DFT results

AuBr4KRb in Pmmm, No. 47 by MS-PBEl (remark: doubtful: it includes the strain energy of another functional's geometry) -> E_f -1.11 eV/atom
Cs2I3BrF2 in I4mm by PET-MAD-S 1.6 (machine-learned potential) -> E_f -1.62 eV/atom
AsB4N2P in P3m1, No. 156 by DFT (PBEsol) -> E_f -0.12 eV/atom
Mg2Pd3Pt9Sc2 in Fmm2, No. 42 by r2SCAN meta-GGA -> E_f -0.83 eV/atom
Co5MgTi4 in P4/mmm, No. 123 by SevenNet-0 (machine-learned potential) -> E_f -0.39 eV/atom
Mg2Pb2SSe3 in P3m1, No. 156 by DFT-LDA (remark: doubtful: it includes the strain energy of another functional's geometry) -> E_f -0.77 eV/atom
CaGeNi2Si in P4/nmm, No. 129 by DFT (PBEsol) -> E_f -0.62 eV/atom
Lu4O14PbSn3 in R-3m, No. 166 by DFT (PBEsol) -> E_f -2.51 eV/atom
Cs3RbSe2 in Ibam by LAK (remark: doubtful: it includes the strain energy of another functional's geometry) -> E_f -1.25 eV/atom
Ag2AlInSc4 in R-3m, No. 166 by BLYP (remark: doubtful: it includes the strain energy of another functional's geometry) -> E_f -0.37 eV/atom
Ag2SiTe3 in Cc, No. 9 by PBEsol+D3(BJ) (remark: doubtful: it includes the strain energy of another functional's geometry) -> E_f 0.10 eV/atom
Hg3Mg2Si4Sr2Zn in Cm, No. 8 by PET-OMat-S (machine-learned potential) -> E_f -0.15 eV/atom
In3O6Sn2Ti in C2/m, No. 12 by WC (remark: doubtful: it includes the strain energy of another functional's geometry) -> E_f -1.49 eV/atom
InSnCrF6 in P3 by DFT-LDA (remark: doubtful: it includes the strain energy of another functional's geometry) -> E_f -2.42 eV/atom
OSZn2 in Pmmn, No. 59 by DFT (PBEsol) -> E_f -0.93 eV/atom
SnWS2Se2 in C2/m by r2SCAN+rVV10 -> E_f -0.43 eV/atom
Ag4Te4Ti in I-42m, No. 121 by DFT (PBEsol) -> E_f -0.23 eV/atom
BaPtN in P42/mmc by r2SCAN meta-GGA -> E_f -0.80 eV/atom
BaBi2Rh2 in I4/mmm, No. 139 by r2SCAN+rVV10 (remark: doubtful: it includes the strain energy of another functional's geometry) -> E_f -0.47 eV/atom
CaINSr in P-3m1, No. 164 by r2SCAN meta-GGA -> E_f -1.41 eV/atom
Hf8In in I4/mmm, No. 139 by DFT (PBEsol) -> E_f -0.07 eV/atom
Mg3Pd2Y in P6/mmm, No. 191 by HSE06 hybrid DFT -> E_f -0.64 eV/atom
Al2GaPt6Zn3 in Cmmm, No. 65 by DFT (PBEsol) -> E_f -0.72 eV/atom
Br2NSbSr4 in P21/m, No. 11 by r2SCAN meta-GGA -> E_f -1.59 eV/atom